First-principles data

gas-phase reaction BiH3 + H2O → BiH2(OH) + H2 | CCSD(T)//PBE0-D3(BJ) (remark: not checked against measurements) | ΔrH(298 K) 26.7 kJ mol⁻¹
gas-phase reaction Ru(chd)(CO)2 + Si(NH2)4 → RuH(NHSi(NH2)3)(chd)(CO)2, second reactant: a molecular model of an amino group; surface modeled: silicon nitride; chd: 1,3-cyclohexadiene | r2SCAN-D4//ωB97X-D3(BJ) (remark: not checked against measurements; a species has a lower, rearranged form; the path may end in a higher isomer of the product) | reaction enthalpy ΔHr (298 K) 20.8 kJ mol⁻¹